{"formula": "InGaZnO4", "sg": "P2/m, No. 10", "case": "oxygen interstitial, Ga and Zn ordered in rows, charge -1, spin 1/2, about Cs symmetry", "xc": "hybrid DFT (HSE06)", "remark": "this charge is never the stable one; the state is in doubt", "total spin-up minus spin-down population of the Ga atoms [electrons]": -0.01, "total spin-up minus spin-down population of the In atoms [electrons]": 0.00, "total spin-up minus spin-down population of the O atoms [electrons]": 1.02, "total spin-up minus spin-down population of the Zn atoms [electrons]": -0.01}
{"formula": "wurtzite GaN", "sg": "P63mc", "case": "vacancy of Ga, charge -1, spin 1, about Cs symmetry", "xc": "PBEsol on HSE06 geometries", "total spin-up minus spin-down population of the Ga atoms [electrons]": 0.01, "total spin-up minus spin-down population of the N atoms [electrons]": 1.99}
{"formula": "beta-Ga2O3", "sg": "C2/m", "case": "N on O's site next to a vacancy of Ga, charge -1, spin 1/2, on the Ga site with 4 O at a mean 1.84 Å and the O site with 3 Ga at a mean 1.87 Å, about C1 symmetry", "xc": "r2SCAN on HSE06 geometries", "remark": "this charge is never the stable one", "total spin-up minus spin-down population of the Ga atoms [electrons]": 0.02, "total spin-up minus spin-down population of the N atoms [electrons]": 0.66, "total spin-up minus spin-down population of the O atoms [electrons]": 0.32}